Computed values

HgPH$_3$ [P2$_1$/m] by HSE06 => onset of strong absorption (10 per μm) 2.935 eV, reflectance at 589 nm 17.41 %, refractive index at 589 nm 2.432, extinction coefficient at 589 nm 0.000, refractive index at 193 nm 1.343, extinction coefficient at 193 nm 1.093
ordered Sr$_{0.5}$Ca$_{1.5}$Zn [P4/mmm], (110) slab, 10.5 Å thick by HSE06 => calculated band gap 0.00 eV
Co2Pt [I41/amd], (001) surface, 5.5 Å film by N12 => calculated band gap 0.00 eV
trigonal ZnBe$_{2}$BaB$_{2}$O$_{6}$F$_{2}$ [P$\bar{3}$] by PBEsol => bulk modulus 105 GPa
ordered Sn$_{0.4}$Ge$_{0.6}$Se$_{0.4}$Te$_{0.6}$ [R3m], (11-20) slab, 8.3 Å thick by HISS (remark: doubtful: it includes the strain energy of another functional's geometry) => surface energy 0.18 J/m²
ZrCuGe [Pnma], (001) slab, 3.7 Å thick by HSE06 => work function 3.38 eV
RbNa$_2$AsO$_4$ [I222] by MACE-MPA-0 (machine-learned potential) => volume 16.6 Å³ per atom
Ba$_6$Ga$_5$O [R-3c], neutral vacancy on the Ba sublattice (VBa), 24-atom simulation cell by r2SCAN => largest shift of a host atom 0.383 Å